Simulation summary

According to r²SCAN+rVV10//rev-vdW-DF2, Ru(acac)3 adsorbed on Ru(10-15) precovered with 1.2 acac per nm² (1.69 nm² cell, acac: acetylacetonate) (remark: the same calculation in rev-vdW-DF2 missed its lab check on clean surfaces) has an adsorption energy (negative if bound) of -5.46 eV and a change in adsorption energy from the clean surface (positive if weaker) of 0.97 eV. At the r²SCAN on r²SCAN+rVV10 geometries level, a surface Al atom (bonded to 3 N, and to Cl of the adsorbate; 1.7 Å below the adsorbate-free surface's top heavy atom; one of 2 alike) beside intact adsorbed TiCl4 on AlN(0001) with 3/4 ML of F (1 ML = one per top-layer Al atom) (at a coverage of 1.00/nm²) (remark: the slab has an unscreened polarization field; a bond of the surface opens) shows a Bader charge of Al (ground state) of 2.39 e, a Bader charge of Al (with the core hole, counting its charge) of 2.62 e and a range of the initial-state Al 2p3/2 shifts over the like atoms (highest less lowest) of 0.07 eV. According to rev-vdW-DF2//r²SCAN+rVV10, the removal of one surface atom as NO(g) on initially clean (100) surface of ZrN after 4.8 N per nm² have each been replaced by 2 O (0.84 nm² slab cell) (remark: not checked against measurements; a rebuilt layer, which a real surface needn't reach; an upper bound) has a removal energy (at the easiest site found, with any ligands taken from the surface) of 9.21 eV. At the HSE06 on r²SCAN+rVV10 geometries level, Hf₀.₅Zr₀.₅O₂ (polar orthorhombic Pca2₁) doped with Eu on 12.5% of the cation sublattice and charge-balanced by vacancies on 3.12% of O sites (unstressed, one Hf₁₄Zr₁₄Eu₄O₆₂ SQS, uniform polarization inversion, polar → tetragonal → reversed polar) (remark: not checked against measurements; the tetragonal structure is distorted; the reversed state isn't stable) shows a barrier to reach the tetragonal phase of 24.5 meV per formula unit.